* Nb$_3$KO$_8$ (Cmcm, no. 63), Nd atom occupying a K lattice site (Nd$_{\mathrm{K}}$), under the most favorable growth conditions for the defect: r²SCAN with HSE06 band edges (remark: further charges may be stable) E$_{form}$ at the VBM (q = +2) -6.50 eV
* Al$_2$BeSiN$_4$ (I$\bar{4}$2m, no. 121), N-site vacancy (V$_{\mathrm{N}}$), under the most favorable growth conditions for the defect: r²SCAN with HSE06 band edges E$_{form}$ at the VBM (q = +3) -2.88 eV, E$_{form}$ at the VBM (q = +2) -2.06 eV, E$_{form}$ at the VBM (q = +1) -1.00 eV, E$_{form}$ at the VBM (q = 0) 3.23 eV, E$_{form}$ at the VBM (q = -1) 8.03 eV
* Al$_2$Mg$_2$Se$_5$ (P$\bar{3}$m1, no. 164), Al-site vacancy (V$_{\mathrm{Al}}$), under the most favorable growth conditions for the defect: r²SCAN+rVV10 with HSE06 band edges E$_{form}$ at the VBM (q = +1) 1.02 eV, E$_{form}$ at the VBM (q = 0) 1.76 eV, E$_{form}$ at the VBM (q = -1) 2.29 eV, E$_{form}$ at the VBM (q = -2) 3.20 eV, E$_{form}$ at the VBM (q = -3) 4.28 eV
* sinoite (Si$_2$ON$_2$), Rh atom occupying a Si lattice site (Rh$_{\mathrm{Si}}$), under the most favorable growth conditions for the defect: r²SCAN with HSE06 band edges E$_{form}$ at the VBM (q = +1) 5.07 eV, E$_{form}$ at the VBM (q = 0) 6.68 eV, E$_{form}$ at the VBM (q = -1) 9.64 eV, E$_{form}$ at the VBM (q = -2) 14.11 eV, E$_{form}$ at the VBM (q = -3) 19.23 eV
* Tl$_2$Rb$_3$I$_5$ (C2/m, no. 12), I-site vacancy (V$_{\mathrm{I}}$), growth environment most conducive to this defect, lattice site 2c (0, 0, 0.5): r²SCAN+rVV10 with HSE06 band edges E$_{form}$ at the VBM (q = +1) -1.09 eV, E$_{form}$ at the VBM (q = 0) 1.63 eV, E$_{form}$ at the VBM (q = -1) 4.82 eV
* tungstenite (WS$_2$) (P6$_3$/mmc, no. 194), N atom occupying a S lattice site (N$_{\mathrm{S}}$), under the most favorable growth conditions for the defect: r²SCAN+rVV10 with HSE06 band edges E$_{form}$ at the VBM (q = 0) 1.49 eV, E$_{form}$ at the VBM (q = -1) 1.65 eV
* Pb$_4$O$_8$BP (P2$_1$/c, no. 14), S atom occupying an O lattice site (S$_{\mathrm{O}}$), Wyckoff position 4e (0.21, 0.72, 0.16), at the chemical potential limit most favorable to the defect: r²SCAN with HSE06 band edges (remark: further charges may be stable) E$_{form}$ at the VBM (q = +4) -2.09 eV, E$_{form}$ at the VBM (q = +2) -0.64 eV, E$_{form}$ at the VBM (q = 0) 1.07 eV
* CaMgSi (Pnma), Tb on Ca's site, in the growth that favours it most: r²SCAN with HSE06 band edges E$_{form}$ at the VBM (q = +1) 0.21 eV, E$_{form}$ at the VBM (q = 0) 0.49 eV